{"formula": "amorphous InGaZnO₄", "case": "O atom (bonded to 3 In and 1 Ga; 3.60 Å from the defect) at interstitial H (charge -1; as a hydroxyl; nearest metals Ga at 2.4 Å, Zn at 2.7 Å, In at 2.7 Å, Ga at 2.9 Å and Ga at 3.0 Å)", "xc": "HSE06 on r²SCAN geometries", "remark": "such values missed their lab check; a learned potential made the glass; metals trap two of the electrons, and in HSE06 such forms are almost never as stable as charge +1; includes a lasting rearrangement of the glass", "electric quadrupole coupling constant C_Q of the O-17 nucleus [MHz]": 2.91}